H diffusion into the Rh(111) surface, the most weakly bound atom of an adsorbed layer of 10.6 H atoms/nm² (6 per cell), with the others left on the surface, from its most stable site up to 2.15 Å deep to that 2.15 to 4.3 Å deep, no tunneling by RPBE + harmonic transition-state theory on rescaled rev-vdW-DF2 geometries and vibrations (remark: not checked against measurements) → base-10 logarithm of the rate constant in s⁻¹ at 200 °C 6.9, base-10 logarithm of the rate constant in s⁻¹ at 300 °C 7.9, base-10 logarithm of the rate constant in s⁻¹ at 400 °C 8.7